Calculated properties

1. Ba4Pt3O9 (space group P1): r2SCAN E_above_hull 0.0 meV per atom, E_coh per atom 5.10 eV/atom, theoretical density 8.32 g cm⁻³, SOC-corrected formation energy -1.937 eV/atom
2. hexagonal ZrPt3 (space group #194): r2SCAN density of states at the Fermi level with spin-orbit coupling 0.17 per eV per atom, cohesive energy per atom with spin-orbit coupling (SOC) 6.32 eV/atom
3. Pt9ZnSn2 (space group P4/mmm): r2SCAN (remark: metallic, and in good metals electrons carry most of the heat) Pugh's ratio B/G 3.05, P-wave velocity VP 4.24 km/s, transverse wave speed cT 2.03 km/s, average sound velocity 2.28 km/s, Debye characteristic temperature 270 K, lower limit of lattice thermal conductivity 0.73 W m-1 K-1
4. Rb3SrHg2F9 (space group P-3m1): r2SCAN formation energy -2.6 eV/atom
5. monoclinic LiAc2TcO6 (space group #14): r2SCAN shifted to the HSE06 gap long-wavelength limit of the optical refractive index n∞ 2.44, ion-clamped dielectric constant 5.98, optical birefringence (λ → ∞) 0.307, Δn(589 nm) 2.217, direct absorption onset at α = 1 μm⁻¹ 1.66 eV, computed absorption edge offset above Eg 0.07 eV
6. cubic TlUF6 (space group #225): r2SCAN+U total magnetic moment per atom 0.1 μB/atom
7. orthorhombic CsMnGaF6 (space group #74): r2SCAN+U ⟨q_Bader⟩(Cs) 0.95 e, ⟨q_Bader⟩(Mn) 1.66 e, ⟨q_Bader⟩(Ga) 2.21 e, ⟨q_Bader⟩(F) -0.80 e
8. tetragonal La2Au4Ga3Sn (space group #115): r2SCAN ⟨q_Bader⟩(La) 1.65 e, ⟨q_Bader⟩(Au) -1.12 e, ⟨q_Bader⟩(Ga) 0.29 e, ⟨q_Bader⟩(Sn) 0.32 e
9. orthorhombic KYCdSe3 (space group #63): HSE06 computed band-gap energy 3.0 eV
10. cubic TiFeRhAl (space group #216): r2SCAN formation energy -0.7 eV/atom
11. orthorhombic La2CuAl (space group #44): r2SCAN ħω_p 3.95 eV, root-mean-square Fermi velocity 4.29 ×10⁵ m/s, interconnect figure of merit ρλ 14.8 ×10⁻¹⁶ Ω m², lowest plasma frequency ωp 3.51 eV, largest principal plasma frequency 4.45 eV, resistivity–mean free path product along the best axis 12.2 ×10⁻¹⁶ Ω m²
12. orthorhombic FeF4 (space group #19): r2SCAN+U E_VBM − E_VBM(opposite spin) 0.36 eV, E_CBM(opposite spin) − E_CBM 1.02 eV